DFT results

isolated Au(ads) at step B (triangular microfacet) of Co(0001) by transition-state theory on RPBE (remark: the same calculation in r2SCAN+rVV10 missed its lab check on barriers; only a scale, as the barrier is under 3 kT) => adatom jump rate per path on the terrace at 25 °C 9e+10 s⁻¹, adatom jump rate per path on the terrace at 100 °C 1.4e+11 s⁻¹, adatom jump rate per path on the terrace at 250 °C 2.5e+11 s⁻¹, adatom jump rate per path on the terrace at 400 °C 3.3e+11 s⁻¹
a single Ni adatom at a B step (with a triangular microfacet) of Au(111) by transition-state theory on RPBE with r²SCAN+rVV10's prefactor (remark: the same calculation in r2SCAN+rVV10 missed its lab check on barriers; the adatom is metastable, as it's lower once it enters or rearranges the surface; only a scale, as the barrier is under 3 kT) => adatom jump rate per path on the terrace at 250 °C 1.2e+11 s⁻¹, adatom jump rate per path on the terrace at 400 °C 2.1e+11 s⁻¹